Simulation summary

Within MGGAC, a neutral native tellurium interstitial (Te_{i}) in CaIn2SnTe4 (calcium indium tin telluride) in #10 (32-atom cell) is found to have an average DOS within approximately ±0.4 eV of the Fermi level of 0.342 states/eV per atom.

Silver on the gold site (Ag_{Au}) in SrCaAuSi3 (strontium calcium gold silicide) in #69 (1 in 4) was studied in HSE06, where its average DOS within approximately ±0.4 eV of the Fermi level equals 0.141 states/eV per atom.